Relaxed structures from a DFT study of a Ga vacancy near the interface of Si3N4 on the polar faces of Al0.25Ga0.75N

They can include metastable forms and reference structures, such as a clean host or a free molecule. Learned potentials proposed many of the starting structures, and made any amorphous part.

A periodic cell (Al20Ga54H21N146Si50, charge +1, net moment 2 μB), relaxed in r2SCAN:
291
Lattice="11.4786 0 0 -0.4415 11.4701 0 -0.3003 -0.2072 23.7841" pbc="T T T"
H 7.26 10.328 0.02
N 10.195 1.206 0.47
N 0.039 6.639 0.531
N 9.172 4.413 0.677
N 6.989 1.986 0.781
N 3.83 2.721 0.834
N 0.748 3.527 0.835
N 6.091 5.031 0.762
N 2.126 8.909 0.828
N 10.56 9.687 0.816
N 4.302 11.088 0.777
N 1.636 0.422 0.934
N 8.301 7.376 0.917
N 5.243 8.053 0.898
N 3.099 5.811 0.966
N 7.464 10.431 1.004
Ga 8.739 2.504 1.245
Al 0.402 1.681 1.347
Ga 10.136 7.865 1.329
Al 9.246 10.973 1.31
Ga 6.534 0.286 1.429
Ga 3.357 0.898 1.437
Ga 5.688 3.194 1.398
Ga 10.948 4.881 1.394
Ga 7.835 5.577 1.446
Al 4.772 6.28 1.436
Ga 1.783 7.064 1.357
Al 0.837 10.193 1.407
Ga 2.574 4.098 1.451
Ga 6.985 8.639 1.541
Ga 3.9 9.337 1.494
N 9.225 10.942 3.229
N 0.358 1.753 3.259
N 8.789 2.519 3.254
N 10.964 4.854 3.301
N 1.723 7.125 3.346
N 10.099 7.847 3.289
N 0.858 10.081 3.318
N 6.523 0.213 3.376
N 3.485 0.96 3.381
N 5.658 3.326 3.354
N 2.572 4.062 3.41
N 7.826 5.55 3.368
N 4.839 6.336 3.35
N 6.947 8.619 3.449
N 3.894 9.322 3.42
Ga 1.681 0.447 3.917
Ga 10.099 1.245 3.939
Ga 6.994 2.02 3.935
Ga 0.807 3.522 3.949
Al 3.045 5.845 3.861
Ga 10.544 9.653 3.925
Ga 3.889 2.769 3.985
Ga 9.205 4.291 3.95
Al 6.088 5.06 3.969
Ga -0.034 6.613 3.983
Ga 8.33 7.347 3.973
Al 5.216 8.08 4.011
Al 2.132 8.859 3.992
Ga 7.453 10.439 3.967
Ga 4.338 11.148 4.036
N 3.053 6.069 5.756
N 1.692 0.447 5.893
N 10.097 1.216 5.894
N 7.003 1.956 5.908
N 4.045 2.597 5.887
N 0.565 3.476 5.854
N 9.244 4.306 5.904
N 6.11 5.041 5.858
N -0.04 6.565 5.94
N 8.332 7.361 5.912
N 5.199 8.126 5.894
N 2.153 8.858 5.899
N 10.53 9.65 5.88
N 7.42 10.454 5.921
N 4.37 11.109 5.989
Al 6.544 0.211 6.531
Ga 8.775 2.498 6.513
Al 10.964 4.833 6.543
Ga 7.871 5.563 6.5
Ga 4.795 6.309 6.532
Al 1.686 7.112 6.511
Ga 10.103 7.878 6.531
Ga 6.978 8.645 6.504
Al 3.891 9.349 6.524
Ga 9.205 10.911 6.542
Ga 3.438 0.925 6.588
Ga 0.394 1.707 6.576
Ga 5.698 3.272 6.559
Ga 0.821 10.141 6.553
N 6.536 0.206 8.439
N 10.983 4.791 8.429
N 7.822 5.548 8.438
N 1.719 7.09 8.392
N 3.919 9.314 8.418
N 3.422 0.975 8.541
N 0.415 1.683 8.538
N 8.763 2.495 8.459
N 5.643 3.275 8.508
N 4.829 6.306 8.485
N 10.103 7.904 8.476
N 6.943 8.618 8.451
N 0.844 10.183 8.53
N 9.21 10.907 8.496
N 2.615 3.985 8.638
Ga 9.194 4.305 9.031
Ga -0.044 6.598 9.037
Ga 8.313 7.354 9.015
Al 5.221 8.08 9.03
Ga 10.088 1.226 9.113
Ga 6.99 1.985 9.091
Al 3.905 2.734 9.086
Ga 0.841 3.507 9.101
Al 6.106 5.025 9.059
Ga 3.015 5.792 9.057
Ga 2.151 8.85 9.116
Ga 7.428 10.399 9.08
Ga 4.313 11.116 9.067
Al 1.716 0.443 9.182
Ga 10.556 9.685 9.188
N 8.341 7.372 10.927
N 5.209 8.074 10.921
N 3.918 2.734 11.017
N 9.189 4.305 10.957
N 6.128 4.994 10.958
N -0.021 6.634 10.959
N 7.433 10.399 11.045
N 4.266 11.031 11.012
N 1.687 0.443 11.111
N 10.069 1.286 11.061
N 7.045 1.967 11.069
N 0.808 3.483 11.146
N 2.967 5.831 11.055
N 2.176 8.793 11.087
N 10.556 9.744 11.21
Ga 10.961 4.857 11.524
Ga 6.469 0.152 11.584
Al 8.789 2.57 11.581
Ga 5.682 3.217 11.616
Ga 7.864 5.615 11.583
Ga 4.784 6.265 11.55
Ga 10.093 7.894 11.601
Ga 6.982 8.589 11.559
Al 3.925 9.254 11.605
Ga 3.48 0.94 11.717
Al 0.348 1.698 11.662
Ga 2.608 4.027 11.706
Al 1.665 7.06 11.675
Ga 9.133 11.014 11.751
Ga 0.936 10.104 11.864
H 0.223 1.525 13.246
H 3.732 1.112 13.297
N 6.11 -0.004 13.419
N 8.931 2.942 13.39
N 10.772 5.201 13.453
N 8.053 5.768 13.507
N 4.984 6.108 13.466
N 9.985 7.813 13.497
N 6.97 8.279 13.451
N 1.402 7.113 13.561
N 4.049 8.685 13.561
N 2.994 4.242 13.692
N 9.034 -0.012 13.803
N 5.593 3.135 13.753
N 1.556 9.803 13.819
H 6.577 3.371 13.937
H -0.041 4.532 13.865
Si 9.131 4.563 13.94
Si 8.387 7.414 14.011
H 4.249 9.622 13.951
Si -0.227 6.834 14.119
Si 5.481 7.629 14.05
Si 4.629 4.65 14.247
H 0.449 2.672 14.292
Si 2.378 8.33 14.326
Si 5.641 1.328 14.439
H 9.336 10.964 14.353
Si 6.973 11.166 14.482
Si 8.849 1.711 14.562
N 0.539 3.413 15.004
N 7.274 1.371 15.148
Si 0.89 10.595 15.108
Si 2.128 3.951 15.172
N 1.529 0.804 15.358
N 10.668 10.654 15.534
N 9.185 4.324 15.611
N 3.327 2.791 15.712
N 8.458 7.86 15.717
N 4.66 0.5 15.755
N 10.101 1.843 15.766
N 5.683 7.656 15.76
N 6.583 10.176 15.79
N -0.389 6.799 15.871
Si 10.6 3.468 16.036
N 4.737 4.845 15.966
N 2.804 8.044 16.015
Si -0.101 0.811 16.134
Si 3.025 1.182 16.109
H 9.026 5.122 16.212
N 1.952 5.292 16.261
Si 7.031 8.589 16.304
N 1.281 10.028 16.749
Si 9.799 7.593 16.755
Si 4.37 7.946 16.755
Si 5.272 10.879 16.779
H 6.437 2.075 16.93
Si 4.563 3.366 16.857
Si 0.484 5.773 17.019
Si 3.453 5.418 17.068
Si -0.369 10.205 17.157
N 4.236 9.597 17.373
N 11.077 4.221 17.469
Si 2.502 9.174 17.459
N 5.7 2.369 17.579
H 6.814 6.051 17.691
N 2.598 1.376 17.759
N 10.294 8.925 17.796
N -0.134 0.328 17.861
N 9.399 6.441 17.948
N 6.849 0.13 18.031
N 3.487 4.006 18.038
N 4.065 6.717 17.962
N 7.076 8.773 18.014
H 1.965 0.666 18.108
N 0.601 6.761 18.448
H 8.738 2.149 18.52
Si 7.927 5.998 18.652
Si 7.369 10.368 18.739
Si 2.669 2.734 18.796
Si 10.061 3.895 18.912
Si 5.912 1.279 19.022
N 9.647 2.215 18.97
N 8.355 4.433 19.196
Si 10.564 6.522 19.237
N 2.109 8.856 19.19
Si 10.362 0.694 19.279
N 8.977 10.683 19.354
Si 10.106 9.305 19.501
Si 6.502 8.133 19.582
Si 4.279 6.291 19.691
N 4.978 -0.06 19.811
N 1.301 3.034 19.819
Si 1.604 7.277 19.8
N 10.932 4.984 19.934
N 3.827 2.303 19.959
N 5.421 4.907 20.009
N 2.566 5.865 20.122
N 7.495 6.866 20.105
N 4.893 7.934 20.135
N 6.404 2.483 20.23
N 9.895 7.781 20.177
N 6.64 9.763 20.178
N 2.14 0.332 20.345
Si 7.114 4.05 20.297
Si 1.716 10.076 20.431
Si 1.125 4.66 20.473
N -0.029 9.898 20.45
Si 3.772 0.745 20.65
Si 4.897 3.375 20.613
Si 4.78 9.745 20.665
Si 1.124 1.601 20.908
N 10.985 0.943 20.995
H -0.389 10.71 20.969
Si 8.691 7.38 21.33
N 0.705 7.374 21.412
H 0.167 8.241 21.374
N 3.133 9.893 21.528
Si 7.259 10.103 21.779
N 8.364 0.292 22.012
N 7.345 4.328 22.032
N 0.776 4.836 22.184
N 9.545 6.033 22.212
N 8.202 8.753 22.179
N 4.068 0.952 22.326
N 4.502 3.655 22.264
N 5.527 10.158 22.264
H 7.562 0.836 22.353
Si 9.803 1.263 22.378
N 1.665 2.303 22.391
N 10.107 3.043 22.374
H 5.466 6.144 22.387
Si -0.165 6.248 22.501
Si 8.955 4.41 22.689
Si 5.763 4.756 22.797
Si 4.046 10.839 22.815
Si 3.419 2.42 22.899
Si 0.367 3.356 22.896
H 1.905 8.692 23.59
H 10.208 9.456 23.576
H 7.941 7.326 23.69
H 4.975 7.915 23.662

A periodic cell (Al20Ga54H21N146Si50, charge -1), relaxed in r2SCAN:
291
Lattice="11.4786 0 0 -0.4415 11.4701 0 -0.3003 -0.2072 23.7841" pbc="T T T"
H 7.274 10.336 0.02
N 10.199 1.206 0.471
N 0.039 6.642 0.524
N 9.172 4.415 0.674
N 6.99 1.988 0.777
N 3.833 2.723 0.829
N 0.749 3.53 0.831
N 6.093 5.032 0.756
N 2.127 8.913 0.827
N 10.564 9.692 0.818
N 4.304 11.088 0.778
N 1.64 0.428 0.94
N 3.101 5.812 0.922
N 8.303 7.38 0.914
N 5.244 8.056 0.895
N 7.469 10.433 1.005
Ga 8.738 2.509 1.257
Ga 10.139 7.868 1.335
Al 9.251 10.978 1.322
Ga 6.538 0.289 1.437
Ga 3.365 0.908 1.45
Al 0.404 1.693 1.36
Ga 5.689 3.196 1.407
Ga 10.951 4.881 1.4
Ga 7.836 5.581 1.449
Al 4.768 6.279 1.437
Ga 1.788 7.061 1.361
Al 0.841 10.194 1.418
Ga 2.58 4.104 1.462
Ga 6.985 8.641 1.546
Ga 3.901 9.337 1.503
N 9.228 10.951 3.233
N 0.366 1.76 3.26
N 8.793 2.526 3.255
N 10.965 4.862 3.297
N 4.837 6.337 3.338
N 1.724 7.128 3.332
N 10.1 7.857 3.289
N 0.862 10.088 3.321
N 6.525 0.219 3.377
N 3.487 0.969 3.384
N 5.664 3.332 3.351
N 2.579 4.072 3.394
N 7.83 5.557 3.365
N 6.945 8.624 3.449
N 3.895 9.327 3.422
Ga 1.685 0.458 3.936
Ga 6.995 2.029 3.949
Al 3.044 5.853 3.932
Ga 10.548 9.661 3.934
Ga 10.11 1.258 3.953
Ga 3.89 2.787 4.033
Ga 0.821 3.536 4.001
Ga 9.214 4.3 3.963
Al 6.086 5.066 3.971
Ga -0.03 6.617 3.987
Ga 8.331 7.353 3.98
Al 5.211 8.078 4.022
Al 2.134 8.856 4.004
Ga 7.454 10.445 3.977
Ga 4.338 11.157 4.049
N 3.046 6.066 5.753
N 1.695 0.466 5.902
N 10.098 1.222 5.901
N 7.02 1.962 5.912
N 4.042 2.627 5.905
N 0.586 3.505 5.863
N 9.232 4.325 5.91
N 6.11 5.052 5.855
N -0.04 6.576 5.936
N 8.337 7.374 5.914
N 5.211 8.143 5.897
N 2.146 8.882 5.903
N 10.534 9.661 5.884
N 7.425 10.464 5.925
N 4.377 11.111 5.994
Al 6.548 0.221 6.533
Ga 8.786 2.514 6.514
Al 10.989 4.818 6.529
Ga 7.861 5.573 6.501
Ga 4.745 6.302 6.509
Al 1.72 7.092 6.487
Ga 10.115 7.881 6.531
Ga 6.977 8.652 6.506
Al 3.89 9.352 6.523
Ga 9.212 10.924 6.545
Ga 3.451 0.973 6.582
Ga 0.412 1.771 6.566
Ga 5.678 3.273 6.55
Ga 0.828 10.161 6.558
N 6.541 0.213 8.441
N 10.985 4.797 8.428
N 7.825 5.558 8.44
N 1.721 7.097 8.382
N 3.923 9.319 8.418
N 3.429 0.981 8.544
N 0.419 1.69 8.541
N 8.768 2.503 8.462
N 5.65 3.279 8.509
N 4.831 6.31 8.474
N 10.107 7.913 8.478
N 6.948 8.625 8.454
N 0.847 10.194 8.537
N 9.213 10.913 8.5
N 2.617 3.975 8.686
Ga 9.201 4.315 9.029
Ga 3.015 5.785 9.041
Ga -0.035 6.6 9.027
Ga 8.317 7.36 9.015
Al 5.222 8.078 9.022
Ga 10.096 1.235 9.11
Ga 6.992 1.996 9.093
Al 3.908 2.744 9.1
Ga 0.851 3.515 9.109
Al 6.104 5.031 9.051
Ga 2.154 8.849 9.108
Ga 7.431 10.405 9.082
Ga 4.313 11.122 9.063
Al 1.724 0.456 9.181
Ga 10.561 9.692 9.189
N 6.132 5 10.949
N 8.346 7.38 10.928
N 5.215 8.082 10.915
N 3.928 2.741 11.029
N 9.192 4.311 10.958
N 2.967 5.848 11.034
N -0.018 6.641 10.955
N 7.437 10.404 11.047
N 4.27 11.037 11.012
N 1.702 0.456 11.122
N 10.073 1.29 11.061
N 7.051 1.971 11.072
N 2.18 8.804 11.084
N 0.804 3.486 11.159
N 10.562 9.753 11.215
Ga 10.968 4.862 11.523
Ga 4.779 6.267 11.545
Ga 6.473 0.158 11.586
Al 8.793 2.575 11.579
Ga 5.686 3.227 11.634
Ga 7.861 5.619 11.58
Ga 10.101 7.899 11.601
Ga 6.983 8.592 11.56
Al 3.93 9.258 11.601
Ga 3.499 0.962 11.712
Al 0.352 1.706 11.666
Ga 2.606 4.051 11.748
Al 1.672 7.066 11.67
Ga 9.134 11.022 11.752
Ga 0.946 10.114 11.866
H 0.212 1.486 13.244
H 3.836 1.14 13.319
N 6.089 -0.024 13.415
N 8.941 2.944 13.39
N 10.787 5.204 13.456
N 8.071 5.771 13.501
N 5.002 6.106 13.451
N 1.391 7.15 13.549
N 9.989 7.819 13.498
N 6.975 8.28 13.452
N 2.948 4.268 13.648
N 4.054 8.687 13.557
N 5.575 3.144 13.727
N 9.013 -0.004 13.808
N 1.574 9.829 13.821
H -0.02 4.536 13.866
Si 9.144 4.565 13.933
H 4.262 9.624 13.943
H 6.543 3.385 13.966
Si 8.391 7.414 14.004
Si 5.485 7.613 14.039
Si -0.218 6.84 14.113
Si 4.549 4.649 14.201
H 0.433 2.646 14.288
Si 2.381 8.341 14.314
Si 5.556 1.322 14.408
H 9.312 10.97 14.355
Si 6.946 11.183 14.485
Si 8.819 1.719 14.565
N 0.544 3.38 15.002
N 7.233 1.381 15.128
Si 2.167 3.894 15.108
Si 0.89 10.599 15.111
N 1.515 0.802 15.378
N 10.664 10.643 15.536
N 9.195 4.32 15.604
N 3.36 2.731 15.705
N 8.46 7.857 15.715
N 4.641 0.448 15.768
N 10.079 1.832 15.773
N 5.683 7.651 15.755
N 6.582 10.175 15.791
N 4.702 4.831 15.938
N -0.387 6.793 15.869
Si 10.608 3.453 16.023
N 2.801 8.044 16.008
Si -0.113 0.806 16.133
Si 3.014 1.171 16.143
H 9.043 5.117 16.207
N 1.943 5.248 16.241
Si 7.029 8.587 16.294
Si 9.801 7.585 16.748
Si 4.365 7.924 16.747
Si 4.531 3.34 16.83
N 1.28 10.022 16.756
Si 5.259 10.86 16.774
H 6.405 2.05 16.907
Si 3.438 5.389 17.046
Si 0.495 5.749 17
Si -0.371 10.198 17.155
N 4.241 9.57 17.39
N 11.068 4.206 17.465
Si 2.504 9.161 17.452
N 5.689 2.358 17.571
H 6.808 6.045 17.688
N 2.586 1.348 17.791
N 10.295 8.915 17.796
N -0.153 0.315 17.863
N 9.395 6.434 17.941
N 4.048 6.696 17.949
N 6.848 0.119 18.03
N 3.487 4 18.049
N 7.079 8.765 18.009
H 2.023 0.614 18.195
N 0.603 6.743 18.44
H 8.749 2.134 18.485
Si 7.923 5.991 18.646
Si 7.365 10.358 18.735
Si 2.664 2.731 18.79
Si 10.056 3.884 18.903
Si 5.911 1.277 19.003
N 9.636 2.204 18.979
N 8.349 4.426 19.19
Si 10.564 6.51 19.224
N 2.102 8.846 19.191
Si 10.355 0.684 19.279
N 8.972 10.67 19.363
Si 10.104 9.295 19.498
Si 6.496 8.124 19.573
Si 4.269 6.275 19.671
N 4.972 -0.061 19.808
N 1.289 3.026 19.819
Si 1.601 7.265 19.793
N 10.924 4.975 19.928
N 3.802 2.304 19.98
N 5.421 4.902 20.009
N 2.56 5.857 20.127
N 7.494 6.86 20.099
N 4.888 7.922 20.124
N 6.393 2.477 20.223
N 9.896 7.769 20.17
N 6.633 9.754 20.174
Si 7.107 4.043 20.29
N 2.136 0.318 20.366
Si 1.714 10.062 20.436
Si 1.118 4.652 20.467
N -0.033 9.888 20.453
Si 4.888 3.372 20.607
Si 3.769 0.743 20.651
Si 4.776 9.739 20.658
Si 1.12 1.596 20.909
N 10.981 0.935 20.998
H -0.393 10.704 20.966
Si 8.691 7.371 21.322
N 0.702 7.367 21.409
H 0.163 8.232 21.369
N 3.134 9.88 21.531
Si 7.256 10.095 21.773
N 8.363 0.284 22.017
N 7.346 4.319 22.026
N 0.769 4.83 22.178
N 9.542 6.028 22.208
N 8.203 8.747 22.169
N 4.069 0.945 22.328
N 4.505 3.651 22.261
N 5.526 10.15 22.26
H 7.562 0.822 22.372
Si 9.802 1.259 22.383
N 1.663 2.297 22.392
N 10.105 3.038 22.372
H 5.472 6.138 22.38
Si -0.167 6.244 22.5
Si 8.954 4.405 22.688
Si 5.765 4.751 22.794
Si 4.048 10.833 22.816
Si 3.422 2.417 22.898
Si 0.366 3.353 22.897
H 1.908 8.697 23.59
H 10.212 9.463 23.578
H 7.944 7.331 23.688
H 4.975 7.922 23.66

A periodic cell (Al20Ga54H21N146Si50, charge +1), relaxed in r2SCAN:
291
Lattice="11.4786 0 0 -0.4415 11.4701 0 -0.3003 -0.2072 23.7841" pbc="T T T"
H 7.227 10.393 0.019
N 10.18 1.22 0.477
N 0.019 6.653 0.517
N 9.161 4.425 0.679
N 6.958 2.024 0.827
N 3.818 2.74 0.835
N 0.724 3.537 0.831
N 6.081 5.039 0.761
N 2.121 8.953 0.81
N 10.554 9.71 0.818
N 4.293 11.12 0.793
N 8.285 7.391 0.913
N 5.234 8.093 0.866
N 1.642 0.458 0.969
N 7.449 10.463 1.002
Ga 8.723 2.521 1.256
N 3.072 5.835 1.303
Ga 1.706 7.147 1.331
Ga 10.115 7.889 1.327
Al 9.232 10.994 1.312
Ga 6.521 0.312 1.448
Al 0.378 1.693 1.366
Ga 5.654 3.221 1.444
Ga 10.928 4.892 1.401
Al 4.834 6.327 1.405
Al 0.826 10.231 1.417
Ga 3.357 0.934 1.484
Ga 2.518 4.024 1.462
Ga 7.831 5.591 1.452
Ga 6.982 8.671 1.532
Ga 3.896 9.373 1.499
N 9.21 10.957 3.228
N 0.332 1.775 3.268
N 8.762 2.542 3.267
N 10.944 4.877 3.303
Al 3.044 5.889 3.32
N 4.87 6.395 3.33
N 1.694 7.192 3.348
N 10.091 7.864 3.286
N 0.849 10.114 3.325
N 6.508 0.239 3.393
N 5.594 3.357 3.423
N 2.525 4.085 3.43
N 7.802 5.566 3.373
N 6.942 8.647 3.439
N 3.884 9.367 3.42
N 3.473 1.042 3.461
Ga 1.656 0.481 3.933
Ga 10.076 1.261 3.948
Ga 6.967 2.049 3.946
Ga 10.532 9.671 3.925
Ga 0.762 3.539 4.024
Ga 9.187 4.314 3.965
Al 6.062 5.099 3.999
Ga -0.044 6.627 3.99
Ga 8.318 7.367 3.971
Al 5.214 8.127 4.022
Al 2.127 8.904 4.003
Ga 7.443 10.461 3.976
Ga 3.819 2.861 4.105
Ga 4.325 11.193 4.055
N 1.679 0.465 5.907
N 10.05 1.204 5.894
N 6.94 1.989 5.921
N 0.599 3.481 5.89
N 9.2 4.338 5.912
N 6.018 5.09 5.878
N 0.03 6.558 5.932
N 8.339 7.373 5.907
N 5.195 8.171 5.887
N 2.164 8.885 5.898
N 10.527 9.651 5.878
N 7.4 10.467 5.927
N 4.346 11.178 6.007
N 3.725 2.901 6.213
Al 6.539 0.228 6.55
Ga 0.354 1.743 6.538
Ga 8.761 2.517 6.506
Al 10.986 4.799 6.503
Ga 7.821 5.591 6.499
Ga 4.524 6.342 6.452
Al 1.794 7.11 6.48
Ga 10.132 7.865 6.523
Ga 6.969 8.645 6.506
Al 3.898 9.381 6.525
Ga 9.191 10.905 6.545
Ga 3.401 0.926 6.645
Ga 5.713 3.328 6.6
Ga 0.812 10.145 6.556
N 2.896 3.875 6.813
N 2.8 3.83 8.196
N 11.016 4.782 8.403
N 7.835 5.544 8.435
N 1.742 7.057 8.367
N 6.956 8.609 8.45
N 3.933 9.3 8.412
N 6.551 0.198 8.45
N 0.444 1.666 8.52
N 8.786 2.488 8.451
N 5.687 3.259 8.526
N 4.837 6.287 8.462
N 10.12 7.89 8.463
N 0.853 10.159 8.527
N 9.223 10.894 8.498
N 3.442 0.923 8.575
Ga 9.209 4.3 9.022
Ga 3.059 5.812 9.034
Ga -0.028 6.589 9.019
Ga 8.327 7.348 9.014
Al 5.235 8.059 9.018
Ga 10.101 1.211 9.11
Ga 7.032 1.967 9.114
Al 4.003 2.634 9.116
Ga 0.819 3.478 9.05
Al 6.122 5.028 9.061
Ga 2.17 8.835 9.116
Ga 7.442 10.385 9.094
Ga 4.344 11.075 9.095
Al 1.724 0.41 9.193
Ga 10.565 9.668 9.196
N 9.215 4.293 10.944
N -0.002 6.625 10.938
N 8.359 7.363 10.92
N 5.222 8.061 10.909
N 3.924 2.735 10.989
N 0.863 3.482 11.043
N 6.147 4.98 10.95
N 2.974 5.785 10.979
N 4.282 11.018 11.026
N 1.698 0.42 11.103
N 10.089 1.276 11.053
N 7.062 1.958 11.076
N 2.196 8.774 11.077
N 7.445 10.391 11.053
N 10.57 9.732 11.211
Ga 10.991 4.847 11.505
Ga 4.796 6.248 11.542
Ga 6.484 0.145 11.609
Al 0.378 1.696 11.626
Al 8.809 2.561 11.585
Ga 5.694 3.211 11.64
Ga 7.881 5.604 11.584
Ga 10.11 7.879 11.604
Ga 6.995 8.573 11.563
Al 3.944 9.237 11.615
Ga 3.485 0.932 11.723
Al 1.685 7.036 11.662
Ga 2.626 4.024 11.772
Ga 9.145 11.005 11.765
Ga 0.952 10.082 11.879
H 0.276 1.588 13.208
H 3.702 1.112 13.29
N 6.105 0.005 13.435
N 8.957 2.931 13.386
N 10.814 5.178 13.435
N 4.999 6.1 13.443
N 6.988 8.263 13.448
N 8.087 5.754 13.496
N 1.412 7.128 13.536
N 10.005 7.797 13.494
N 2.956 4.256 13.643
N 4.067 8.681 13.556
N 5.586 3.131 13.727
N 9.035 -0.013 13.807
N 1.576 9.81 13.815
H 6.557 3.39 13.944
H -0.001 4.513 13.867
Si 9.165 4.551 13.931
Si 8.405 7.4 14.008
Si 5.496 7.605 14.041
H 4.27 9.615 13.951
Si -0.198 6.821 14.11
Si 4.559 4.645 14.207
H 0.453 2.649 14.297
Si 2.392 8.325 14.314
H 9.333 10.962 14.363
Si 5.628 1.339 14.465
Si 6.971 11.176 14.494
Si 8.854 1.714 14.571
N 0.56 3.384 15.01
Si 2.18 3.892 15.118
Si 0.903 10.592 15.108
N 7.278 1.379 15.157
N 1.534 0.796 15.37
N 10.677 10.642 15.531
N 9.217 4.314 15.599
N 3.379 2.734 15.705
N 8.471 7.848 15.713
N 4.668 0.463 15.775
N 10.107 1.83 15.772
N 5.694 7.646 15.753
N 6.597 10.169 15.795
N 4.712 4.832 15.938
N -0.374 6.781 15.864
Si 10.627 3.452 16.034
N 2.812 8.038 16.005
Si -0.09 0.801 16.136
Si 3.029 1.173 16.141
H 9.047 5.107 16.203
N 1.957 5.25 16.24
Si 7.041 8.579 16.299
Si 9.813 7.577 16.746
Si 4.376 7.924 16.746
N 1.289 10.015 16.75
Si 4.544 3.343 16.84
Si 5.274 10.858 16.782
H 6.434 2.069 16.936
Si 3.448 5.393 17.049
Si 0.508 5.745 17.004
Si -0.363 10.191 17.151
N 4.248 9.57 17.386
N 11.081 4.205 17.475
Si 2.514 9.16 17.453
N 5.703 2.369 17.587
H 6.814 6.039 17.691
N 2.594 1.351 17.789
N 10.303 8.909 17.793
N -0.141 0.308 17.863
N 9.403 6.428 17.941
N 6.853 0.117 18.038
N 4.059 6.699 17.953
N 7.082 8.762 18.014
N 3.496 4.005 18.053
H 2.031 0.616 18.191
N 0.611 6.743 18.442
H 8.759 2.136 18.481
Si 7.931 5.99 18.648
Si 7.371 10.356 18.741
Si 2.667 2.734 18.789
Si 10.066 3.884 18.913
Si 5.918 1.275 19.013
N 9.644 2.203 18.98
N 8.357 4.427 19.201
Si 10.57 6.511 19.224
N 2.11 8.851 19.194
Si 10.361 0.68 19.274
N 8.978 10.666 19.362
Si 10.111 9.293 19.495
Si 6.496 8.124 19.576
Si 4.274 6.28 19.675
N 4.976 -0.062 19.819
N 1.294 3.029 19.825
Si 1.608 7.27 19.791
N 10.933 4.979 19.941
N 3.801 2.308 19.985
N 5.425 4.906 20.025
N 2.566 5.861 20.136
N 7.495 6.861 20.102
N 4.889 7.924 20.134
N 6.392 2.477 20.239
N 9.9 7.768 20.172
N 6.634 9.753 20.181
Si 7.107 4.044 20.29
N 2.138 0.321 20.37
Si 1.715 10.066 20.438
Si 1.131 4.657 20.468
N -0.03 9.888 20.455
Si 4.887 3.375 20.611
Si 3.77 0.748 20.651
Si 4.777 9.739 20.666
Si 1.121 1.599 20.908
N 10.981 0.939 21.002
H -0.393 10.699 20.972
Si 8.689 7.376 21.318
N 0.705 7.374 21.415
H 0.168 8.242 21.371
N 3.132 9.882 21.544
Si 7.259 10.092 21.778
N 8.361 0.287 22.011
N 7.342 4.319 22.034
N 0.784 4.841 22.194
N 9.537 6.029 22.21
N 8.204 8.745 22.183
H 7.546 0.844 22.294
N 4.069 0.954 22.333
N 4.492 3.661 22.271
N 5.525 10.153 22.276
Si 9.797 1.264 22.37
N 1.657 2.303 22.4
N 10.1 3.046 22.376
H 5.465 6.143 22.401
Si -0.178 6.249 22.478
Si 8.948 4.412 22.686
Si 5.768 4.747 22.786
Si 4.043 10.844 22.819
Si 3.412 2.418 22.892
Si 0.354 3.357 22.887
H 4.978 7.997 23.633
H 1.901 8.76 23.573
H 10.203 9.478 23.578
H 7.93 7.343 23.684
